formula; space group; system; observed; method; remark; result
ordered Mg3PdAl0.5Ga0.5; No. 25; +1% uniaxial strain along [010]; -; SevenNet-0 (machine-learned potential); doubtful: it relaxed to a cell whose proportions differ from the given one's by over 8%; atomic volume 20 Å3/atom
C14H30Cl2N4O8; P1; at 3 GPa; -; HSE06+D3(BJ); -; calculated smallest valence-to-conduction band gap at the same k-point 6.313 eV
ordered ZrS0.2Se1.8; No. 156; -3% biaxial strain in the (0001) plane, other dimensions held; -; r²SCAN+D3(BJ); -; avg. in-plane stress (+ = tension) -4.966 GPa
CdPbAs2; No. 40; -; -; MACE-MPA-0 (machine-learned potential); -; atomic volume 31 Å3/atom
ZrPt5Co2; No. 139; no spin; -; DFT-PBEsol; -; "DOS within ~0.4 eV of EF 1.484 states/eV per atom; energy relative to the ferromagnetically initialized state 343.1 meV per Co atom"
CaMgSn2O6; Pmn21; -; -; mBJ; -; electron effective mass 0.41 m_0
Ag2FeGeSe4; No. 31; -; Ag2FeGeSe4 (phase not stated): formation enthalpy = -228.7 kJ/mol (298 K, first of two phase regions, EMF of galvanic cells); PET-OMat-S (machine-learned potential); not the ground state; E_f -0.2 eV per atom
CaEu2Al6Ge6; P-31m; -; -; optPBE-vdW; -; "DOS within ~0.4 eV of EF 1.025 states/eV per atom; spin polarisation of the electronic states near the Fermi level 88.20 %; highest spin magnetic moment among all atomic sites 6.525 μ_B"